DFT results

- 3-atom Pt cluster on bare C54 TiSi2, (001) face, most stable structure found, including reactions with the surface: RPBE (remark: the same calculation in r2SCAN+rVV10 missed its lab check; may include a change of the surface itself; it reacts with the surface, and a lower structure may well be missing; the thin slab distorts; the surface is metastable, as it has a lower form) binding energy per atom against isolated adatoms (positive if bound) 0.22 eV, energy per atom relative to the bulk metal -1.16 eV, binding energy per atom against free atoms (positive if bound) 5.99 eV